First-principles data

| compound | symmetry | theory | remark | formation energy [eV per atom] |
|---|---|---|---|---|
| Ti4C3As | P63/mmc | WC | doubtful: it includes the strain energy of another functional's geometry | -1.0 |
| orthorhombic TcP3 | Pnma, orthorhombic | r2SCAN+SOC | doubtful: it includes the strain energy of another functional's geometry | -0.5 |
| Ga5Al3Sb8 | Cm | HSE06 | - | -0.3 |
| TiGa2F8 | C2/m | PET-MAD-S 1.6 (machine-learned potential) | - | -3.0 |